Computed values

Ti2RhPtGe2 (P-6m2) by DFT-PBEsol => D(E) averaged from about 0.2 eV below to about 0.2 eV above E_F 0.633 states/eV per atom, arithmetic mean of the Voigt and Reuss shear moduli 57.91 GPa, VRH Young's modulus 157.6 GPa, C11 329.9 GPa, C12 171.5 GPa, C13 122.1 GPa
Pb2SiGe3 (Cm, #8), at a pressure of 6 GPa by r²SCAN+SOC => D(E) averaged from about 0.2 eV below to about 0.2 eV above E_F 0.051 states/eV per atom
HgZrPd (P4/nmm, #129) by PBEsol+DMFT => maximum long-time d-shell magnetic moment in the paramagnetic phase 0.015 Bohr magnetons, largest unscreened (instantaneous) d-shell local moment 0.726 Bohr magnetons, effective mass enhancement 1.004
NiCu3 (P4/mmm, #123) by PET-OMat-S (machine-learned potential) => total-energy difference E − E_I4/mmm -0.22 meV atom⁻¹
SnCd4S2Te3 (R3m) by DFT (r2SCAN) => hole effective mass (harmonic mean over directions) 0.329 m_0
Ti3Co (Immm, #71) by CHGNet 0.3.0 (machine-learned potential) => atomic volume 15 Å³/atom
LaRuIrB2 (I-4m2, #119) by DFT-PBEsol => room-temperature resistivity 23 μΩ cm
NaLiBF5 (C2/c, #15) by AM05 => theoretical energy band gap 7.4 eV
InBr2I (P63/mmc) by hybrid DFT (HSE06) => theoretical direct gap E_g,dir 2.352 eV, hole effective mass (harmonic mean over directions) 1.374 m_0
AlB2-type chromium diboride, shear strain of +2.25% between the [1-100] and [11-20] directions by DFT-PBEsol => frequency of the lowest Γ-point optical mode (negative values denote imaginary frequencies) 415.5 cm-1
Ra2AuInO4 (P4/mmm, #123), ε_biax = +1.5% in the (110) plane by hybrid DFT (HSE06) => theoretical direct gap E_g,dir 2.726 eV, strain energy E_s 4.571 meV atom⁻¹, mean in-plane stress (negative in compression) 2.508 GPa
V5Ru3 (Cmmm, #65) by PBEsol+DMFT => theoretical energy band gap 0.0 eV